Computed values

r2SCAN predicts that the InSrF5 (11-2) surface (C2/c) (F-terminated, with F and F beneath) has a filled surface states above valence top of 0.60 eV and a tensile surface stress averaged over directions of 0.6 N/m.
r2SCAN+U gives the KMnF4·H2O (11-1) surface (C2/c) (H-terminated, with K beneath) an outer atoms move out from slab middle (H) of -0.75 Å.
r2SCAN with HSE06 band edges predicts that a germanium-on-titanium antisite defect in TiGeO4 (Cmmm) has a transition level above valence band (+1/0) of 0.13 eV and a transition level below conduction band (+1/0) of 2.77 eV.
r2SCAN+rVV10 predicts that a random mixed crystal of ZnIn2Se3Te (I-4) has a mean nearest neighbour distances (Zn–Se) of 2.47 Å, a mean nearest neighbour distances (Zn–Te) of 2.63 Å, a mean nearest neighbour distances (In–Se) of 2.61 Å and a mean nearest neighbour distances (In–Te) of 2.78 Å.
r2SCAN gives the Ga2CaAs2 (01-12) surface (R-3m) (terminated by a half layer of Ca, with Ga beneath, from the bulk band edges) an electron affinity of 2.19 eV.
r2SCAN with HSE06 band edges predicts that the potassium vacancy in potassium disilicate (Cc) (4a position with (x, y, z) = (0.16, 0.22, 0.6)) (remark: further charges may be stable) has a unpaired electrons (charge 0) of 1 and a unpaired electrons (charge -1) of 0.00.
r2SCAN with HSE06 band edges predicts that substitutional cerium on the zinc site in ilmenite-type zinc metastannate (R-3) (remark: further charges may be stable) has a unpaired electrons (charge +2) of 0.00 and a unpaired electrons (charge +1) of 1.
r2SCAN+rVV10 with HSE06 band edges gives the antimony vacancy in AlInSb2 (P-4m2) (growth conditions most conducive to defect formation) (remark: further charges may be stable) a formation energy with Fermi level at valence band top (charge -3) of 5.38 eV.
r2SCAN with HSE06 band edges predicts that O on Cl's site in ErBi2O4Cl (P4/mmm) has a zero phonon line (electron capture at charge 0) of 1.49 eV and a relaxation energy (electron capture at charge 0) of 1.05 eV.
HSE06 gives substitutional fluorine on the oxygen site adjacent to substitutional yttrium on the hafnium site in hafnium orthosilicate (I4_1/amd) (remark: the host may rearrange around F_O–Y_Hf(-2); the host may rearrange around F_O(-1)) a binding energy (positive if they attract) (F_O(-1) + Y_Hf(-1) → F_O–Y_Hf(-2)) of -0.11 eV.
r2SCAN gives thortveitite-type calcium pyroarsenate a volume of 14.4 Å³/atom.
r2SCAN gives the Cu2Ti3Zr (100) surface (P4mm) (terminated by a half layer of Ti2Cu, with ZrTiCu beneath) a surface energy of 2.20 J/m2.
r2SCAN predicts that N migration by the interstitial mechanism in TiO2 (rutile, charge +3) (remark: this method missed its lab check) has a migration barrier (in all three dimensions) of 1.05 eV.
r2SCAN with HSE06 band edges gives substitutional fluorine on the oxygen site in palmierite-type strontium orthophosphate (direct coordinates 0 0 0.33, Wyckoff symbol 6c) (remark: further charges may be stable) a transition level above valence band (+1/-1) of 4.94 eV and a transition level below conduction band (+1/-1) of 2.50 eV.
r2SCAN gives a neutral Nb vacancy in Ba3SrNb2O9 (P63/m) (Nb-rich) a unrelaxed formation energy of 18.02 eV and a change of net moment of 1 μB.
HSE06 predicts that the Ti2CuO5 (100) surface (C2/c) (O-terminated, with Ti beneath, from the bulk band edges) has an ionization energy of 7.41 eV.
HSE06 predicts that the WCa2O5 (100) surface (C2) (O-terminated, with Ca beneath, from the bulk band edges) has an electron affinity of 1.39 eV.
r2SCAN+rVV10 with HSE06 band edges predicts that La on Ba's site in Ba2GeSb4S10 (P42/mbc) (remark: further charges may be stable) has a transition level above valence band (+1/-1) of 1.41 eV and a transition level below conduction band (+1/-1) of 0.45 eV.
r2SCAN predicts that the dihafnium silicide (101) surface (I4/mcm) (Hf-terminated, with Si beneath) has a work function of 3.40 eV.
r2SCAN gives the RhMnNb6 (110) surface (Pm-3) (terminated by a half layer of Nb, with 2 Nb and MnRh beneath) a tensile surface stress averaged over directions of 1.7 N/m.
HSE06 gives substitutional tin on the indium site adjacent to substitutional tungsten on the indium site in IGZO (P2/m) (alloy in an ordered configuration) (remark: Sn_In–W_In(+4) may not be converged) a transition level above valence band (+4/+3) of 1.84 eV and a transition level below conduction band (+4/+3) of 1.14 eV.
HSE06 predicts that bismuth oxyselenide (C2/c) has a calculated layer band gap of 2.47 eV.
r2SCAN predicts that substitutional nitrogen on the oxygen site adjacent to substitutional zinc on the aluminum site in α-aluminum oxide has a metastable transition level above valence band (+2/+1) of 0.71 eV and a metastable transition level above valence band (+1/0) of 0.45 eV.
r2SCAN predicts that the Al3CuAs2Se2 (001) surface (P-4m2) (terminated by a half layer of Cu, with Se beneath, from the bulk band edges) has an electron affinity of 3.49 eV.
r2SCAN gives the zinc sulphate (111) surface (Cmcm) (terminated by a half layer of Zn, with O beneath) a surface energy of 0.53 J/m2.
HSE06 predicts that substitutional gallium on the zirconium site adjacent to substitutional titanium on the zirconium site in monoclinic zirconium dioxide (remark: the host may rearrange around Ga_Zr–Ti_Zr(+2); the host may rearrange around Ga_Zr(+1)) has a binding energy (positive if they attract) (Ga_Zr(+1) + Ti_Zr(+1) → Ga_Zr–Ti_Zr(+2)) of 0.22 eV.
HSE06 gives a random mixed crystal of SnxGe1−xO2 (x = 0.238) (P4_2/mnm) a calculated band gap of 3.32 eV.
r2SCAN gives electron self-trapping in silver permanganate (P2_1/c) (remark: no self-trapped carrier was found) a trapping energy of 0.00 eV.
r2SCAN predicts that the half-Heusler titanium cobalt antimonide (111) surface (Ti-terminated, with Co beneath, from the bulk band edges) has an ionization energy of 4.03 eV.
HSE06 predicts that the (100) surface of Ag2HgSiTe2Se2 (C2) (ending in Ag over Te, from the bulk band edges) has an electron affinity of 4.19 eV.
r2SCAN with HSE06 band edges predicts that interstitial H in zinc-blende GaN (F-43m) has a transition level above valence band (+1/-1) of 2.65 eV and a transition level below conduction band (+1/-1) of 0.35 eV.
r2SCAN with HSE06 band edges predicts that the titanium vacancy in half-Heusler PtTiGe has a transition level above valence band (-2/-3) of 0.73 eV, a transition level below conduction band (-2/-3) of 0.90 eV, a transition level above valence band (-3/-4) of 0.82 eV and a transition level below conduction band (-3/-4) of 0.81 eV.